## Ga2In2AsSb3 (11-20) surface (space group P3m1, No. 156), 11.0 Å slab
HSE06 results
calculated band gap: 1.13 eV

## VMoS4 (space group C2/m, No. 12)
optB88-vdW results
calculated band gap: 0.00 eV

## Ni3PtSi4 (001) surface (space group P2_1/m, No. 11), 11.3 Å slab
r2SCAN results
calculated band gap: 0.00 eV

## NaRbS (100) surface (space group P4/nmm, No. 129), 11.6 Å slab
sX-LDA results
calculated band gap: 2.25 eV

## TlAcSe2 (11-20) surface (space group R-3m, No. 166), 6.8 Å slab
HSE06 results
calculated band gap: 1.49 eV

## Rh2YB2C (100) surface (space group I4/mmm, No. 139), 5.6 Å slab
HSEsol results
calculated band gap: 0.00 eV

## Sn3TaS6Se2 (space group Pm, No. 6), two-dimensional structure, 1L
HSE06+D3(BJ) results
calculated band gap: 0.00 eV

## Sr2SbBr, slab cut parallel to the (001) plane, ~10 Å thick ({100} of the parent cubic lattice)
MS-B86bl results
calculated band gap: 1.28 eV